Computed values

InGeO3(10-10) surface [P-31m], film 4.6 angstroms in thickness | r2SCAN | surface energy: 1.12 J m-2
Sc4PS4 [I4/m], (110) surface, 17.3 Å film | HSE06 (remark: doubtful: it includes the strain energy of another functional's geometry) | surface energy: 1.05 J m-2